First-principles data

| Formula | Space group | Case | Theory | Remark | Result |
|---|---|---|---|---|---|
| Pd₂InF₈ | C2/m | - | BEEF-vdW | - | density of states within about 0.4 eV of the Fermi energy 0.237 states/eV per atom |
| CaPtAs(112̄0) surface | P6̄m2 | 4.2 Å film | DFT (r2SCAN) | - | surface formation energy 0.98 J/m² |
| Cu₁₄ZnSn | Amm2 | neutral vacant copper site (site 1 of 7), 48-atom cell | DFT-LDA | - | density of states within about 0.4 eV of the Fermi energy 0.292 states/eV per atom |
| Ti₃SnC | Pm3̄m | - | hybrid DFT (HSE06) | - | density of states within about 0.4 eV of the Fermi energy 0.799 states/eV per atom; elastic stiffness c11 113.5 GPa; elastic stiffness c12 194.0 GPa; elastic stiffness c44 2.76 GPa |
| Fr₂AgInCl₆ | Fm3̄m | neutral vacant francium site, 40-atom cell | r²SCAN+D4 | doubtful | net magnetic moment of the simulation cell (spin only) 1 μ_B |
| WReTe₄ | P1̄ | sheet, 1 layer | r²SCAN+D3(BJ) | - | density of states within about 0.2 eV of the Fermi energy 0.315 states/eV per atom |
| Ti₂Ga₅ | P4/mbm | neutral gallium-on-titanium antisite defect, 42-atom cell, Ga-rich | DFT (r2SCAN) | - | formation energy E_f 0.27 eV |
| HfZrSSe₃ | - | sheet | DFT (r2SCAN) | - | CBM depth below vacuum 5.08 eV |
| V₃AgS₆ | R3̄ | - | PET-OMat-S (machine-learned potential) | - | bulk elastic modulus 45 GPa |
| BaAu2SnSe2S2 | C2 | - | DFT (r2SCAN) | - | reciprocal of the direction-averaged inverse hole effective mass 0.626 m_e; E_mix (ref. BaAu₂SnS₄ and BaAu₂SnSe₄, both I222) 4.741 meV/atom |
| BaAlGeF | P4/nmm | neutral Cu interstitial, 32-atom cell | hybrid DFT (HSE06) | - | theoretical gap between the highest occupied and lowest unoccupied levels 0.000 eV |
| LuB₂C | Pbam | nitrogen replacing carbon, 1 in 8 | DFT (r2SCAN) | - | substitution energy E_sub -0.55 eV |
| Ba₂CoB₂O₆(100) surface | C2/m | 4.2 Å film | DFT (r2SCAN) | not the ground state | largest atomic spin magnetic moment 2.586 μ_B |
| Mg₈Pt₂Bi₃ | Cmmm | neutral vacant bismuth site (11-fold site), 26-atom cell, from the pure elements | revTPSS | doubtful: it includes the strain energy of another functional's geometry | formation energy E_f 1.38 eV |
| Ta₄Re₂MoIr | Pmmm | - | hybrid DFT (HSE06) | - | volume per atom 16.2 Å^3/atom |
| Ag₂AlF₅ | - | (010) film, about 14 Å thick (on the ordered crystal's own axes), with Cl for the outermost F | PBEsol+D3 | - | CBM depth below vacuum 6.00 eV |
| YSc₅SiSe₃S₂ | Cm | - | PET-MAD-S 1.6 (machine-learned potential) | - | G_Hill 53.31 GPa; Young's modulus E in the Hill approximation 131.4 GPa; largest normal-mode wavenumber at the simulation cell's Brillouin-zone center 380.7 1/cm; Hill-averaged Poisson ratio 0.233; longitudinal wave velocity of the polycrystalline aggregate 5.892 km/s; speed of sound (shear waves, polycrystal) 3.478 km/s |
| Ti5NbC3 | C2/m | Hf substituting for Ti (site 2 of 4), 1 in 20 | MS0 | doubtful: it includes the strain energy of another functional's geometry | substitution energy E_sub 0.23 eV |
| BaCrS3 | P63/mmc | - | DFT (PBEsol) | - | lowest optical phonon frequency at Γ (imaginary shown as negative) -48.89 1/cm |
| BaNiSnGe2 | I4mm | - | DFT (PBEsol) | - | density of states within about 0.4 eV of the Fermi energy 0.384 states/eV per atom |
| CaMgAu₂ | P4/mmm | neutral vacant magnesium site, 32-atom cell, from the pure elements | DFT (PBEsol) | - | formation energy E_f 1.75 eV |
| Y₆Si₂SbTe₃ | P1̄ | gallium replacing silicon, 1 in 6 | hybrid DFT (HSE06) | - | density of states within about 0.4 eV of the Fermi energy 0.181 states/eV per atom |
| RhNiCu₂(112̄0) surface | R3̄m | 5.1 Å film | DFT (r2SCAN) | - | theoretical E_gap 0.00 eV |
| Ba2SrGe6 | Immm | (100) surface, 4.7 Å film | DFT (r2SCAN) | - | CBM depth below vacuum 2.11 eV |
| vacancy-ordered double perovskite Rb₂PdI₆ | - | barium replacing rubidium, 1 in 8 | optB88-vdW | doubtful: it includes the strain energy of another functional's geometry | substitution energy E_sub -2.66 eV |
| LuCuPbSe₃ | Cmcm | - | MVS | - | theoretical E_gap 1.59 eV |
| Ti₃Ru(110) surface | P4/mmm | 6.4 Å film | WC | - | density of states within about 0.2 eV of the Fermi energy 1.117 states/eV per atom |
| MnRuRhSi | F4̄3m | - | DFT (PBEsol) | - | a 5.878 angstrom; crystallographic density D_x 9.387 g/cm^3; mean nearest-neighbor separation 2.545 angstrom; Si–neighbour distance averaged over the 8 closest atoms 2.545 angstrom |
| YZrN2 | P4/mmm | neutral Y vacancy, 32-atom cell, from the pure elements | mBEEF | doubtful: it includes the strain energy of another functional's geometry | formation energy E_f 4.17 eV |
| UVC₂ | Pnma | - | DFT (r2SCAN) | - | density of states within about 0.4 eV of the Fermi energy 0.937 states/eV per atom |
| CoCuSn₄(112̄0) surface | R3̄m | 8.8 Å film | DFT-LDA | doubtful | density of states within about 0.2 eV of the Fermi energy 0.429 states/eV per atom |
| Hf3ZrS7Te | Pm | neutral S interstitial, 24-atom cell, from the pure elements | r²SCAN+D3(BJ) | - | formation energy E_f 0.83 eV |